Within HSE06 hybrid DFT, ZnSnSe [P3m1, trigonal] (in the unit cell of HgSnSe) is found to have a lowest zone-center optical phonon frequency (negative if imaginary) of 47.51 cm^-1. V$_{2}$In [I4/mmm, tetragonal] ((001)-plane biaxial strain: -3%, cell clamped out of plane) was studied in PET-MAD-S 1.6 (machine-learned potential), where its lowest zone-center optical phonon frequency (negative if imaginary) equals 188.0 cm^-1. Within N12, LaHgS$_{2}$ [Pmma, orthorhombic] is found to have a lowest zone-center optical phonon frequency (negative if imaginary) of -184.7 cm^-1. Within DFT-LDA, LaRhH6 [R-3m] is found to have a lowest zone-center optical phonon frequency (negative if imaginary) of 89.17 cm^-1. Within r2SCAN meta-GGA, LiO8 [Cm] (+1.5% shear strain between [010] and [100]) is found to have a lowest zone-center optical phonon frequency (negative if imaginary) of 35.40 cm^-1. Within r2SCAN meta-GGA, B$_{2}$Al$_{2}$P$_{3}$Sb [R3m, rhombohedral] is found to have a lowest zone-center optical phonon frequency (negative if imaginary) of 43.11 cm^-1. Within HSE06 hybrid DFT, HfAg$_{2}$Au [I4/mmm, tetragonal] (in the unit cell of TiAg$_{2}$Au) (remark: doubtful: it relaxed to a cell whose proportions differ from the given one's by over 8%) is found to have a lowest zone-center optical phonon frequency (negative if imaginary) of 93.82 cm^-1. Zn$_{2}$Mg$_{2}$SeTe$_{3}$ [R3m, rhombohedral] (in the unit cell of Cd$_{2}$Mg$_{2}$SeTe$_{3}$) was studied in GGA-PBEsol, where its lowest zone-center optical phonon frequency (negative if imaginary) equals 33.47 cm^-1. Sn$_{3}$TaC [Pm$\bar{3}$m, cubic] was studied in SevenNet-l3i5 (machine-learned potential), where its lowest zone-center optical phonon frequency (negative if imaginary) equals -96.59 cm^-1. Within DFT-LDA, RbKZn$_{2}$As$_{2}$ [P$\bar{3}$m1, trigonal] is found to have a lowest zone-center optical phonon frequency (negative if imaginary) of 56.84 cm^-1. In6As5N [P31m] (+1% biaxial strain in the (10-10) plane, other dimensions held) was studied in GFN1-xTB (tight binding), where its lowest zone-center optical phonon frequency (negative if imaginary) equals 23.52 cm^-1. PdCuSi$_{2}$ [P4/mmm, tetragonal] was studied in MACE-MPA-0 (machine-learned potential), where its lowest zone-center optical phonon frequency (negative if imaginary) equals -66.41 cm^-1. Within r2SCAN meta-GGA, Rb$_{2}$KCl$_{3}$ [P$\bar{3}$m1, trigonal] is found to have a lowest zone-center optical phonon frequency (negative if imaginary) of 58.02 cm^-1. Within GGA-PBEsol, BaNbP$_{2}$O$_{8}$ [C2/m, monoclinic] (under uniaxial strain of +1.5% in the [100] direction) is found to have a lowest zone-center optical phonon frequency (negative if imaginary) of 50.13 cm^-1. SrPbTeO$_{6}$ [P312, trigonal] was studied in MACE-MPA-0+D3(BJ) (machine-learned potential), where its lowest zone-center optical phonon frequency (negative if imaginary) equals 79.72 cm^-1. Ta$_{3}$Mo$_{2}$Co [P4/mmm, tetragonal] was studied in HSE06 hybrid DFT, where its lowest zone-center optical phonon frequency (negative if imaginary) equals 59.14 cm^-1.